First-principles data

With r2SCAN, we obtain for a Zn atom (neighbours O at 1.87, 1.90 and 1.92 Å; nearest metal Ga at 3.15 Å; 2.96 Å from the defect) at an O vacancy (charge +2; the missing O was bonded to 1 In and 2 Zn; nearest metals Zn at 2.2 Å, In at 2.4 Å, Zn at 3.0 Å, Ga at 3.1 Å and Ga at 3.2 Å) in amorphous InGaZnO4 of low density (5.24 g/cm³) (remark: such values missed their lab check; a learned potential made the glass) a ⁶⁷Zn quadrupolar coupling constant C_Q of 53.1 MHz and an EFG tensor asymmetry of 0.15.